Al3BP3As (Pmm2) (biaxial ε_∥ = +1%, (001) plane) was studied in PET-OMat-S (machine-learned potential), where its Tr(κ_L)/3 at room temperature equals 26.79 W m⁻¹ K⁻¹ and its directionally averaged lattice thermal conductivity at room temperature without isotope scattering equals 26.86 W m⁻¹ K⁻¹. GaAl5P6 (gallium aluminum phosphide) (P3m1) was studied in PET-OMat-S+D3(BJ) (machine-learned potential), where its Tr(κ_L)/3 at room temperature equals 46.62 W m⁻¹ K⁻¹, its in-plane (⊥ c) lattice thermal conductivity at room temperature equals 54.62 W m⁻¹ K⁻¹, its c-axis lattice thermal conductivity at room temperature equals 30.61 W m⁻¹ K⁻¹ and its directionally averaged lattice thermal conductivity at room temperature without isotope scattering equals 47.27 W m⁻¹ K⁻¹. Ga2MgSiN4 (I-42m) (biaxial ε_∥ = +3%, (001) plane) was studied in PET-MAD-S 1.6 (machine-learned potential), where its Tr(κ_L)/3 at room temperature equals 61.91 W m⁻¹ K⁻¹, its in-plane (⊥ c) lattice thermal conductivity at room temperature equals 64.84 W m⁻¹ K⁻¹, its c-axis lattice thermal conductivity at room temperature equals 56.04 W m⁻¹ K⁻¹ and its directionally averaged lattice thermal conductivity at room temperature without isotope scattering equals 65.68 W m⁻¹ K⁻¹. InGa2AlAs4 (indium gallium aluminum arsenide) (R3m) was studied in PET-MAD-S 1.6 (machine-learned potential), where its Tr(κ_L)/3 at room temperature equals 19.50 W m⁻¹ K⁻¹, its in-plane (⊥ c) lattice thermal conductivity at room temperature equals 23.18 W m⁻¹ K⁻¹ and its directionally averaged lattice thermal conductivity at room temperature without isotope scattering equals 19.70 W m⁻¹ K⁻¹. AlBN2 (Pmn21) (biaxial ε_∥ = -0.5%, (001) plane) was studied in PET-MAD-S 1.6+D3(BJ) (machine-learned potential), where its Tr(κ_L)/3 at room temperature equals 78.15 W m⁻¹ K⁻¹ and its directionally averaged lattice thermal conductivity at room temperature without isotope scattering equals 79.83 W m⁻¹ K⁻¹. Ca3HgF8 (calcium mercury fluoride) (Pm-3m) was studied in DFT-PBEsol (remark: doubtful: two programs disagree under PBEsol), where its Tr(κ_L)/3 at room temperature equals 3.346 W m⁻¹ K⁻¹ and its directionally averaged lattice thermal conductivity at room temperature without isotope scattering equals 3.353 W m⁻¹ K⁻¹. ordered MgTe0.5Se0.5 (P4/nmm) (4:4 superlattice) was studied in DFT-PBEsol, where its Tr(κ_L)/3 at room temperature equals 2.537 W m⁻¹ K⁻¹, its in-plane (⊥ c) lattice thermal conductivity at room temperature equals 2.680 W m⁻¹ K⁻¹, its c-axis lattice thermal conductivity at room temperature equals 2.252 W m⁻¹ K⁻¹ and its directionally averaged lattice thermal conductivity at room temperature without isotope scattering equals 2.563 W m⁻¹ K⁻¹. Within r²SCAN+rVV10, silicon carbide (SiC) (P-6m2) ([11-20] axis strained uniaxially by +1%) (remark: doubtful: two programs disagree under rev-vdW-DF2) is found to have a Tr(κ_L)/3 at room temperature of 110.7 W m⁻¹ K⁻¹, an in-plane (⊥ c) lattice thermal conductivity at room temperature of 163.3 W m⁻¹ K⁻¹, a c-axis lattice thermal conductivity at room temperature of 5.544 W m⁻¹ K⁻¹ and a directionally averaged lattice thermal conductivity at room temperature without isotope scattering of 113.8 W m⁻¹ K⁻¹. Measurements on SiC (4H, P63mc) find a thermal conductivity of 4.9 W/(cm K) (very high purity, lightly n-type). Measurements on unstrained SiC (4H, P63mc) find a thermal conductivity of 345 W/(m K) (single crystal, along c, 300 K, semi-insulating). Measurements on unstrained SiC (α, P63mc) find a thermal conductivity of 490 W/(m K) (in the basal plane). Zn4S3O (P-43m) was studied in PET-OMAD-S (machine-learned potential), where its Tr(κ_L)/3 at room temperature equals 22.97 W m⁻¹ K⁻¹ and its directionally averaged lattice thermal conductivity at room temperature without isotope scattering equals 24.25 W m⁻¹ K⁻¹. SrP (P-6m2) was studied in PET-OMat-S (machine-learned potential), where its Tr(κ_L)/3 at room temperature equals 3.289 W m⁻¹ K⁻¹, its in-plane (⊥ c) lattice thermal conductivity at room temperature equals 3.424 W m⁻¹ K⁻¹, its c-axis lattice thermal conductivity at room temperature equals 3.020 W m⁻¹ K⁻¹ and its directionally averaged lattice thermal conductivity at room temperature without isotope scattering equals 3.300 W m⁻¹ K⁻¹. fluorite-type strontium chloride was studied in DFT-PBEsol, where its Tr(κ_L)/3 at room temperature equals 2.842 W m⁻¹ K⁻¹ and its directionally averaged lattice thermal conductivity at room temperature without isotope scattering equals 2.865 W m⁻¹ K⁻¹. Experiment gives it a thermal conductivity of 2.2074 W/(m K) (ceramic, 299.01 K, 99% dense, hot pressed with 3 vol% TiO2, corrected for radiation and TiO2, radial heat flow). Within DFT (r2SCAN), ordered Al0.25Ga0.75Sb (P-43m) is found to have a Tr(κ_L)/3 at room temperature of 40.14 W m⁻¹ K⁻¹ and a directionally averaged lattice thermal conductivity at room temperature without isotope scattering of 41.03 W m⁻¹ K⁻¹.